methylated amorphous SiO2 as a model for SiOCH, with 2.8 Si–CH3 nm⁻² and 1.4 OH nm⁻², pentakis(dimethylamido)tantalum adsorbed on a full inhibitor layer of acetic acid (bound by AcOH + OH* → C2H3O2* + H2O; 0.7 per nm²), 1.45 nm² cell, gas at 10 Pa by transition-state theory on r²SCAN+rVV10 (remark: not checked against measurements; one patch of a glass that a learned potential made; the slab may have a lower form; with estimated vibrations) -> log10 of the equilibrium fractional coverage by the intact molecule, ignoring reactions (250 °C) -10.5